Simulation summary

formula; space group; functional; spin polarisation of current [%]
AgPdBa6; R-3; r²SCAN; 12